{"compound": "CoC2N2S2", "space_group": "C2/m, no. 12", "system": "ultrathin sheet, 1 layer thick", "method": "DFT-LDA", "formation energy [eV/atom]": 0.09}
{"compound": "LiFeAs", "space_group": "P4/nmm, no. 129", "method": "GGA-PBEsol", "density of states within about 0.4 eV of the Fermi level [states/eV per atom]": 0.634, "spin polarisation near the Fermi level [%]": -27.11, "largest spin moment on one atom [μB]": 0.337}